Calculated properties

When sinoite (disilicon dinitride oxide) (under biaxial strain of -2.4% in the (010) plane) is calculated with DFT (PBE), the energy relative to the unstrained structure is 14.60 meV atom⁻¹ and the mean in-plane stress (negative in compression) is -7.581 GPa. We ran PET-OMat-S (machine-learned potential) on F<sub>6</sub>InScTl<sub>2</sub> [Fm-3m] and found that its V/N is 19.9 Å3/atom. We ran HSE06@PBE on Al<sub>2</sub>GaInO<sub>6</sub> [R3] (uniaxially strained by -1.5% along [11-20]) and found that its computed minimum direct band gap is 4.820 eV. When Au [Fm-3m] (at 16 GPa) is calculated with LDA+SOC, the density of electronic states g(E) within roughly 0.2 eV on either side of the Fermi level is 0.283 states/eV per atom and the mean Fermi velocity ⟨v<sub>F</sub>⟩ is 13.29 10⁵ m/s. When GeSnTe<sub>2</sub> [R-3m] is calculated with DFT (PBE), the V/N is 29.8 Å3/atom. We ran DFT (PBE) on F<sub>4</sub>PbSr [R-3m] (under biaxial strain of +1% in the (0001) plane) and found that its electron band mass is 0.62 m_e. We ran MACE-MPA-0 (machine-learned potential) on molybdenum diphosphide [C2/m] (uniaxially strained by -2% along [010]) and found that its V/N is 14.7 Å3/atom. When ramsdellite MnO2 [Pnma] (-3% biaxial strain in the (001) plane) is calculated with PBE+U, the total magnetic moment per atom is 0.00 μ_B/atom.